- C2H6 adsorbed on Ir(211): rev-vdW-DF2 zero-point energy change on adsorption (ΔZPE) -0.03 eV, adsorbate net charge from Bader charge analysis 0.09 e, adsorption-induced work function shift Δφ for a surface area of 1.09 nm² per adsorbate -0.70 eV, wavenumber of the stiffest harmonic adsorbate mode 3031 cm^-1
- dissociation of adsorbed cyclo[CH(CH3)CH2CH2CH2CH2] into cyclo[C(CH3)CH2CH2CH2CH2]* and H* on Al/Sc-terminated Al3Sc(111): harmonic transition-state theory on r2SCAN+rVV10//rev-vdW-DF2 (remark: the same calculation in rev-vdW-DF2 missed its lab check on barriers) log10 of the forward rate constant in s⁻¹ at 200 °C 1.0, log10 of the forward rate constant in s⁻¹ at 300 °C 2.9, log10 of the forward rate constant in s⁻¹ at 400 °C 4.2, log10 of the reverse rate coefficient in s⁻¹ per surface site at 300 °C, for unit coverages of the reacting species 6.2, log10 of the probability of reaction per surface impingement from the gas at 300 °C -9.0
- water-solvated YCl2(H2O)-OY(OH)2(H2O), before any attack on the bond shown by the dash, its lowest tautomer has a proton moved: B3LYP-D4/C-PCM Y–O_LG distance (LG: leaving group) 2.193 angstrom
- InSe/Al2Te3 heterobilayer with polar α-In2Se3-type Al2Te3, 1×1 InSe on the tetrahedral side of a 1×1 polar layer strained to match, P toward InSe: optB86b-vdW (remark: not checked against measurements; rough, as the gap is nearly or fully closed) E_CBM(InSe) − E_CBM(polar layer) -0.883 eV, energy of the InSe conduction band bottom minus the vacuum energy under the polar layer -5.496 eV